At the transition-state theory on PBE0-D3(BJ) level, the gas-phase reaction ZnH(SiH3) → Zn + SiH4 (remark: not checked against measurements) shows a lg(k∞/s⁻¹) at T = 200 °C of -14.6, a lg(k∞/s⁻¹) at T = 300 °C of -9.6 and a lg(k∞/s⁻¹) at T = 400 °C of -6.1. At the transition-state theory on ωB97M-V//PBE0-D3(BJ) level, the gas-phase reaction InH2(OiPr) → InH + iPrOH (remark: not checked against measurements) shows a lg(k∞/s⁻¹) at T = 200 °C of -7.6, a lg(k∞/s⁻¹) at T = 300 °C of -4.0 and a lg(k∞/s⁻¹) at T = 400 °C of -1.4. According to transition-state theory on ωB97M(2)//PBE0-D3(BJ), the gas-phase reaction Sb(NHtBu)3 → Sb(NH2)(NHtBu)2 + Me2C=CH2 (remark: not checked against measurements) has a lg(k∞/s⁻¹) at T = 200 °C of -17.5, a lg(k∞/s⁻¹) at T = 300 °C of -12.1 and a lg(k∞/s⁻¹) at T = 400 °C of -8.4. According to transition-state theory on ωB97M(2)//PBE0-D3(BJ), the gas-phase reaction Ge(NEtMe)4 → Ge(NHMe)(NEtMe)3 + C2H4 (remark: not checked against measurements) has a lg(k∞/s⁻¹) at T = 200 °C of -16.8, a lg(k∞/s⁻¹) at T = 300 °C of -11.5 and a lg(k∞/s⁻¹) at T = 400 °C of -7.7. According to transition-state theory on ωB97M(2)//PBE0-D3(BJ), the gas-phase reaction Li(NMe2) → LiH + MeN=CH2 (remark: not checked against measurements; the saddle lies below the separated products) has a lg(k∞/s⁻¹) at T = 200 °C of 1.5, a lg(k∞/s⁻¹) at T = 300 °C of 4.3 and a lg(k∞/s⁻¹) at T = 400 °C of 6.2. According to transition-state theory on ωB97M-V//PBE0-D3(BJ), the gas-phase reaction In(NEtMe) → InH + MeN=CHMe (remark: not checked against measurements; the saddle lies below the separated products) has a lg(k∞/s⁻¹) at T = 200 °C of 0.2, a lg(k∞/s⁻¹) at T = 300 °C of 2.5 and a lg(k∞/s⁻¹) at T = 400 °C of 4.2. At the transition-state theory on PBE0-D3(BJ) level, the gas-phase reaction AlH2(OtBu) → AlH2(OH) + Me2C=CH2 (remark: not checked against measurements) shows a lg(k∞/s⁻¹) at T = 200 °C of -13.0, a lg(k∞/s⁻¹) at T = 300 °C of -8.3 and a lg(k∞/s⁻¹) at T = 400 °C of -5.0. According to transition-state theory on ωB97M-V, the gas-phase reaction Hf(OEt)4 → HfH(OEt)3 + MeCHO (remark: not checked against measurements; the saddle lies below the separated products) has a lg(k∞/s⁻¹) at T = 200 °C of -10.1, a lg(k∞/s⁻¹) at T = 300 °C of -6.1 and a lg(k∞/s⁻¹) at T = 400 °C of -3.3. According to transition-state theory on ωB97M(2)//PBE0-D3(BJ), the gas-phase reaction ZnH(OMe) → ZnH2 + HCHO (remark: not checked against measurements) has a lg(k∞/s⁻¹) at T = 200 °C of -4.7, a lg(k∞/s⁻¹) at T = 300 °C of -1.5 and a lg(k∞/s⁻¹) at T = 400 °C of 0.7. According to transition-state theory on PBE0-D3(BJ), the gas-phase reaction GaH2(NMe2) → GaH + HNMe2 (remark: not checked against measurements) has a lg(k∞/s⁻¹) at T = 200 °C of -12.6, a lg(k∞/s⁻¹) at T = 300 °C of -7.9 and a lg(k∞/s⁻¹) at T = 400 °C of -4.7. At the transition-state theory on ωB97M-V//PBE0-D3(BJ) level, the gas-phase reaction Ga(NiPr2)3 → Ga(NHiPr)(NiPr2)2 + propene (remark: not checked against measurements) shows a lg(k∞/s⁻¹) at T = 200 °C of -16.6, a lg(k∞/s⁻¹) at T = 300 °C of -11.4 and a lg(k∞/s⁻¹) at T = 400 °C of -7.7. At the transition-state theory on CCSD(T)//PBE0-D3(BJ) level, the gas-phase reaction SeH(NiPr2) → Se + HNiPr2 (remark: not checked against measurements; the products need a change of spin) shows a lg(k∞/s⁻¹) at T = 200 °C of -1.3, a lg(k∞/s⁻¹) at T = 300 °C of 1.2 and a lg(k∞/s⁻¹) at T = 400 °C of 3.0.